First-principles data

| Compound | Space group | System | Theory | Result |
|---|---|---|---|---|
| CaZn2O3 | Cmc21, orthorhombic | - | perturbation theory (r2SCAN) | electronic dielectric constant supplied to AMSET 3.7 |
| PrNi4As2 | P42/mnm, tetragonal | - | r²SCAN | K_0 150 GPa |
| Pd3Ag4 | Immm, orthorhombic | - | r²SCAN | ΔH_f -0.07 eV/atom |
| Fe3C-type Pd3Si | - | - | r²SCAN | electrical resistivity at 300 K 24.1 μΩ-cm |
| BaSrMgTeO6 | P4/nmm | - | HSE | theoretical band gap E_g 4.35 eV |
| Ti2Bi | I4/mmm | - | GGA-PBEsol | magnetic moment 0.00 μ_B/atom |
| Mn2GaGe | P21, monoclinic | (101) surface | r²SCAN | workfunction 4.64 eV |
| CsAuCd2 | R3m, rhombohedral | - | vdW-DF3-opt2 | magnetic moment 0.00 μ_B/atom |